Simulation summary

Q: What does GGA-PBEsol give for Sc [#166] (under biaxial strain of -1% in the (0001) plane)?
A: The strain along the (0001) plane normal is 0.564 %.

Q: What does RPBE give for NiAs-type MoN (uniaxial [1-100] strain of +1%)?
A: The calculated band gap is 0.00 eV.
As measured, unstrained MoN (phase not stated) has a band gap of 0 eV (a metal, no gap).